According to ωB97X-D3(BJ), the reactant complex of the gas-phase reaction Hf(MeCp)2(CH3)2 + SiF(OH)(OSiH3)2 → Hf(OSiF(OSiH3)2)(MeCp)2(CH3) + CH4 (singlet; second reactant: a molecular model of a silanol beside a fluoride; surface modeled: silica) has a length of the Hf–C bond that is cleaved in the reaction of 2.28 Å, a MBO of the Hf–C bond that breaks in the reaction of 0.98, a length of the H–O bond that is cleaved in the reaction of 0.97 Å, a MBO of the H–O bond that breaks in the reaction of 0.86, a distance between the Hf and O atoms that become bonded in the reaction of 3.96 Å and a hafnium-oxygen bond order from Mayer analysis for the bond that the reaction forms of 0.02.
According to ωB97X-D3(BJ), the gas-phase reaction HfCp2Cl2 + cyclo[CH2SiH2CH2SiH2] → Hf(CH2SiH2CH2SiH2(cyclo[CHCHCHCHCH]))CpCl2 (second reactant: a molecular model of a carbosilane ring of two Si; surface modeled: a low-k organosilicate) has a Hf–C distance in the product (broken bond) of 5.19 Å, a Mayer's bond order for the ruptured hafnium-carbon bond in the reaction product of 0.00, a r_Hf–C (new bond, product geometry) of 2.20 Å, a product Mayer bond order for the newly created Hf–C bond of 0.99, a r_Si–C (new bond, product geometry) of 1.91 Å and a product Mayer bond order for the newly created Si–C bond of 0.92.